Q: What does r2SCAN give for the (311) surface of Sc$_6$Al$_2$N (space group #225)?
A: The WF is 3.4 eV.

Q: What does r2SCAN give for the (103) surface of Mo$_2$Si (space group #140)?
A: The WF is 4.3 eV.